Computed values

LiAg₂BiCl₆ (R3, no. 146); r2SCAN; atomic volume: 24 Å³ per atom